DFT results

| Crystal | Space group | System | Functional | Result |
|---|---|---|---|---|
| As2 Cs1 Cu1 Ni12 Zn9 | #123 | (001) surface plane | r2SCAN | surface energy 0.30 J/m2 |
| double perovskite La<sub>2</sub>NiOsO<sub>6</sub> | - | - | r2SCAN | formation energy -2.46 eV/atom |